| Compound | System | Method | Remark | Result |
|---|---|---|---|---|
| CH3OH* → CH2OH* + H* on Ru(0001) already carrying 2.9 × 10¹⁴ PF3/cm² | A = 1.02 nm² | r²SCAN+rVV10//rev-vdW-DF2 | the same calculation in rev-vdW-DF2 missed its lab check on clean surfaces' barriers | reaction barrier measured from the adsorbed reactant 0.69 eV; reverse activation barrier from the separately adsorbed products 0.91 eV; ΔE_TS relative to the clean surface (gas-phase reference for both) -0.11 eV |
| the reaction MoO2(CH3C(O)CHC(CH2)O)(acac)* → MoO2(acac)* + CH3C(O)CHC(CH2)O* on Mo(111) | acac: acetylacetonate | r²SCAN+rVV10//rev-vdW-DF2 | the same calculation in rev-vdW-DF2 missed its lab check | reaction barrier measured from the adsorbed reactant 0.69 eV |
| Si3H8* dissociation into SiH3SiHSiH3* and H* on Si-terminated Mo3Si(110) with 14.8 preadsorbed F atoms per nm² | A = 1.35 nm² | RPBE//rev-vdW-DF2 | the surface itself rearranges; the layer rearranges into a lower form than its reference; it may split as it lands; counts from the reactant's rearranged layer; may include a further rebuilding of the surface; the reactant is unbound in this method, so this means little | reaction barrier measured from the adsorbed reactant 2.23 eV |
| the reaction AlHI2* → AlI2* + H* on Al-terminated Ni2Al3(10-11) | - | rev-vdW-DF2 | this method missed its lab check | reaction barrier measured from the adsorbed reactant 0.53 eV; E_a,app (from the gas-phase reactant) -2.18 eV |
| step Al(CH3CH(CH2)CH3)Cl2* → AlCl2* + CH3CH(CH2)CH3* on the Al/Ru-terminated RuAl(110) surface | - | rev-vdW-DF2 | this method missed its lab check | reaction barrier measured from the adsorbed reactant 0.54 eV; E_a,app (from the gas-phase reactant) -2.03 eV |
| the reaction Hf(CpH)* → Hf* + CpH* on Hf/N-terminated HfN(100) | - | r²SCAN+rVV10//rev-vdW-DF2 | the same calculation in rev-vdW-DF2 missed its lab check; DFT didn't follow the whole path | reaction barrier measured from the adsorbed reactant 2.40 eV |
| Ir(acac)3* → Ir(acac)2* + acac* on Si-precovered Ir(111) (7.4 Si/nm²) | 1.61 nm² cell, acac: acetylacetonate | RPBE//rev-vdW-DF2 | DFT didn't follow the whole path | reaction barrier measured from the adsorbed reactant 1.26 eV; E_a,app (from the gas-phase reactant) 1.13 eV |
| the reaction RhO(Cp)* → RhO* + (Cp)* on Rh(100) | - | optB88-vdW//rev-vdW-DF2 | the same calculation in rev-vdW-DF2 missed its lab check; a bond is so stretched that an adsorbate may be little more than its pieces | reaction barrier measured from the adsorbed reactant 0.61 eV |